Computed values

[r2SCAN meta-GGA] AlGa2N3 (Imm2): a-axis lattice thermal conductivity at 300 K (r2SCAN, phonon BTE) = 149.86 W/m-K, BTE-calculated b-direction phonon thermal conductivity κ_ph at 300 K in r2SCAN = 114.26 W/m-K, κ_L along c at 300 K (r2SCAN-BTE) = 116.96 W/m-K, phonon MFP at 50% of cumulative κ_L at 300 K from the Boltzmann transport equation with r2SCAN = 376.7 nm, r2SCAN-BTE orientationally averaged lattice thermal conductivity at 300 K in the isotopically pure limit = 137.05 W/m-K, Γ_4ph/Γ_total of heat-carrying phonons at 300 K (r2SCAN, BTE) = 2.5 %